Simulation summary

Si(110) with an overlayer of SiO2, Si atom (bonded to 4 O at 1.57 to 1.81 Å; 0.0 Å from the defect's centre; 4.0 Å into the amorphous SiO2 from the interface) at a Si dangling bond (backed by three O) (charge +1; 4.0 Å into the amorphous SiO2 from the interface) in a stack
functional: HSE06 ΔSCF
remark: atoms' shifts narrowly missed their lab check; one small model of the interface; atoms move off their sites; the frozen core made Si's shifts 12% too large in test molecules; includes this model's interface dipole
Si 2p binding energy shift with respect to the average in the interior of defect-free silicon: 5.21 eV

Si, Nb_Si defect, charge +1, atom: Si with 3 Si at 2.42 Å and 1 Nb at 2.77 Å, 2.8 Å from the defect
functional: HSE06 ΔSCF on r2SCAN geometries
remark: such values missed their lab check; one k-point can split like atoms by about 0.3 eV; the frozen core may make Si's shifts 10 to 20% too large
Si 2p core-level binding energy shift from the defect-free crystal: 0.28 eV